DFT results

crystal	space group	system	method	remark	result
monoclinic Sr$_{2}$CePtO$_{6}$	P2$_{1}$/c, No. 14	(001) surface plane, on: cation	r2SCAN+U	-	E$_{ad}$ of CO on a metal(loid) cation -1.94 eV; E$_{ad}$ of H$_{2}$O on a metal(loid) cation -1.66 eV; ΔΔE_ads(CO − H$_{2}$O) at a metal/metalloid ion site -0.28 eV
orthorhombic DyRuSi$_{2}$	Pbcm, No. 57	-	r2SCAN meta-GGA	-	formation enthalpy -0.90 eV per atom
monoclinic Nb$_{3}$Ag	C2/m, No. 12	(001) surface plane	the study of adsorption in HSE06+D4 (starting from r2SCAN's structures)	-	adsorption energy ΔE_O calculated with HSE06+D4 2.18 eV
Na2Ni2Mo3O12	P212121	elements: metals	r2SCAN+U	-	minimum site-exchange energy of two unlike atoms 0.25 eV
trigonal NaLiZnTe$_{2}$	P3m1, No. 156	-	r2SCAN meta-GGA	-	formation enthalpy -0.92 eV per atom
orthorhombic WNi$_{5}$Cu$_{3}$	Amm2, No. 38	-	r2SCAN meta-GGA	the magnetic order is undecided	total magnetic moment per atom 0.06 μ_B/atom
monoclinic Mg$_{2}$CdSe$_{3}$	Cc, No. 9	-	HSEsol	-	total magnetic moment per atom 0.00 μ_B/atom
YbCo2Si2	I4/mmm	-	r2SCAN meta-GGA	-	modulus of rigidity (G) 103 GPa; Young's modulus 249 GPa